Simulation summary

bare Si(001)-2×1 in a supercell containing four dimers, reaction SiH3CH3(g) → SiH2CH3* + H* (dissociative adsorption) at the two atoms of one dimer (bare Si and bare Si), surface cell area 1.18 nm²; transition-state theory on HSE06-D3(BJ)//r2SCAN+rVV10 (remark: r2SCAN+rVV10 missed its lab check on barriers); log10 of the rate constant in s⁻¹ from the adsorbed state at 800 °C: 10.6; log10 of the rate constant in s⁻¹ from the adsorbed state at 1000 °C: 10.9
SiO₂ (amorphous, OH surface density 4.1/nm²), etch step (*O)3SiF + HF(g) + iPrOH(g) → (*O)2SiF2 + *OH + CH3(CH(CH3)(OH))(g) (HF breaking the Si-O back bond, with iPrOH as the proton's relay), cleavage of the 1.61 Å bond of the Si initially coordinated by F at 1.58 Å and O at 1.60, 1.61 and 1.63 Å, cell area 1.45 nm²; transition-state theory on rev-vdW-DF2//r2SCAN+rVV10 (remark: r2SCAN+rVV10 missed its lab check on barriers; one patch of a glass that a learned potential made; one site of one small amorphous model; the reference surface relaxed to a lower form; the surface is metastable, as it has a lower form); log10 of the rate constant in s⁻¹ for reaction from the adsorbed state at 25 °C: -2.8; log10 of the rate constant in s⁻¹ for reaction from the adsorbed state at 250 °C: 3.6; log10 of the rate constant in s⁻¹ for reaction from the adsorbed state at 600 °C: 6.9
Cl-terminated Si₀.₅Ge₀.₅(100)-(2×1) with one Cl per dimer atom, etch step (*Ge)2(*GeCl)SiCl → the surface without it + SiCl2(g) (SiCl2 leaving, with its neighbour's Cl), at the Si that starts bonded to Cl at 2.04, Ge at 2.38, Ge at 2.39 and Ge at 2.46 Å, whose 2.39 Å bond breaks, whose 2.38 Å bond breaks, whose 2.46 Å bond breaks, 1.22 nm² cell; transition-state theory on HSE06-D3(BJ)//r2SCAN+rVV10 (remark: r2SCAN+rVV10 missed its lab check on barriers; for the first to leave a perfect terrace; one random arrangement of the alloy; the products lie above the transition state); log10 of the first-order rate constant (s⁻¹) for crossing the reaction barrier at 25 °C: -48.6; log10 of the first-order rate constant (s⁻¹) for crossing the reaction barrier at 250 °C: -21.4; log10 of the first-order rate constant (s⁻¹) for crossing the reaction barrier at 600 °C: -6.9
otherwise H-passivated Ge(001)-2×1 surface, reaction SiH3* + H* → SiH2* + H2(g) (elimination from an adsorbed fragment; the group's H leaves with the other site's H) at neighbouring atoms of two dimers in one row (Ge-SiH3 and Ge-H), surface cell area 2.56 nm²; transition-state theory on rev-vdW-DF2//r2SCAN+rVV10 (remark: not checked against measurements; may be too high, as the path was followed without spin); log k (base 10, s⁻¹), 300 °C: -5.0; log k (base 10, s⁻¹), 400 °C: -2.2; log k (base 10, s⁻¹), 500 °C: -0.1